formula	space group	functional	volume [Å³/atom]
SiGe	P21/m	MACE-MPA-0 (machine-learned potential)	21.7